## Y3CuGeS7 (space group P63), Mn on Cu's site
r2SCAN with HSE06 band edges results
remark: further charges may be stable
unpaired electrons (charge +3): 3
unpaired electrons (charge +2): 4
unpaired electrons (charge +1): 5
unpaired electrons (charge -3): 5

## Ga₂Te₃ (gallium telluride) (space group Cc, No. 9), I_Te, Wyckoff position 4a (0.13, 0.42, 0.36)
r2SCAN+rVV10 with HSE06 band edges results
unpaired electrons (charge +1): 0.00
unpaired electrons (charge 0): 1
unpaired electrons (charge -1): 0.00